Computed values

Hf3Co2Cu3 (space group P-62m) / r²SCAN / shear modulus: 61.7 GPa / Young's modulus: 162 GPa / Poisson ratio: 0.31 / density: 11.5 g/cm³ / hydrostatic bulk modulus: 142 GPa / universal anisotropy index: 0.15
trirutile-type LiV2F6 / r²SCAN+U / shear modulus: 38.5 GPa / Young's modulus: 101 GPa / Poisson ratio: 0.31 / density: 3.66 g/cm³ / hydrostatic bulk modulus: 88.5 GPa / universal anisotropy index: 1.4
Mg2Rh3Sn (space group P-3m1) / r²SCAN / shear modulus: 85.3 GPa / Young's modulus: 216 GPa / Poisson ratio: 0.27 / density: 8.65 g/cm³ / hydrostatic bulk modulus: 154 GPa / universal anisotropy index: 0.09
MgCd4S5 (space group R3m) / r²SCAN+rVV10 / shear modulus: 16.8 GPa / Young's modulus: 46.2 GPa / Poisson ratio: 0.38 / density: 4.30 g/cm³ / hydrostatic bulk modulus: 62.4 GPa / universal anisotropy index: 1.5
elpasolite Cs2LiLuCl6 / r²SCAN+rVV10 / shear modulus: 15.2 GPa / Young's modulus: 38.5 GPa / Poisson ratio: 0.26 / density: 4.01 g/cm³ / hydrostatic bulk modulus: 27.0 GPa / universal anisotropy index: 0.23
RhAg4Zn5 (space group P4/mmm) / r²SCAN / shear modulus: 39.7 GPa / Young's modulus: 107 GPa / Poisson ratio: 0.35 / density: 9.49 g/cm³ / hydrostatic bulk modulus: 116 GPa / universal anisotropy index: 2.7
Rb2Nb3Cl9 (space group C2/m) / r²SCAN+rVV10 / shear modulus: 4.9 GPa / Young's modulus: 13.3 GPa / Poisson ratio: 0.36 / density: 3.49 g/cm³ / hydrostatic bulk modulus: 14.7 GPa / universal anisotropy index: 4.5
Hf3Zr3TiN8 (space group R-3m) / r²SCAN / shear modulus: 175 GPa / Young's modulus: 427 GPa / Poisson ratio: 0.22 / density: 8.88 g/cm³ / hydrostatic bulk modulus: 252 GPa / universal anisotropy index: 0.11
CoGaO3 (space group R-3) / r²SCAN+U / shear modulus: 123 GPa / Young's modulus: 316 GPa / Poisson ratio: 0.29 / density: 6.45 g/cm³ / hydrostatic bulk modulus: 249 GPa / universal anisotropy index: 0.20
Na4FeO4 (space group P-1) / r²SCAN+U / shear modulus: 30.2 GPa / Young's modulus: 77.2 GPa / Poisson ratio: 0.28 / density: 2.96 g/cm³ / hydrostatic bulk modulus: 57.1 GPa / universal anisotropy index: 0.55
Cu3SiSe4 (space group I-42m) / r²SCAN / shear modulus: 26.8 GPa / Young's modulus: 71.8 GPa / Poisson ratio: 0.34 / density: 5.41 g/cm³ / hydrostatic bulk modulus: 74.9 GPa / universal anisotropy index: 0.91
Cu3Mg2SbO6 (space group R-3c) / r²SCAN / shear modulus: 54.6 GPa / Young's modulus: 144 GPa / Poisson ratio: 0.32 / density: 5.34 g/cm³ / hydrostatic bulk modulus: 121 GPa / universal anisotropy index: 2.5
CuMgGe2O6 (space group C2/c) / r²SCAN / shear modulus: 37.2 GPa / Young's modulus: 100 GPa / Poisson ratio: 0.35 / density: 4.96 g/cm³ / hydrostatic bulk modulus: 96.5 GPa / universal anisotropy index: 11
CuInMo2O8 (space group C2/c) / r²SCAN / shear modulus: 47.9 GPa / Young's modulus: 128 GPa / Poisson ratio: 0.34 / density: 6.04 g/cm³ / hydrostatic bulk modulus: 129 GPa / universal anisotropy index: 0.84
Y2Pd3ZnAl4 (space group P-4m2) / r²SCAN / shear modulus: 20.0 GPa / Young's modulus: 56.6 GPa / Poisson ratio: 0.41 / density: 6.04 g/cm³ / hydrostatic bulk modulus: 108 GPa / universal anisotropy index: 6.0
Fe5Ga3Ge2 (space group Cmcm) / r²SCAN / shear modulus: 68.9 GPa / Young's modulus: 174 GPa / Poisson ratio: 0.26 / density: 7.64 g/cm³ / hydrostatic bulk modulus: 123 GPa / universal anisotropy index: 0.17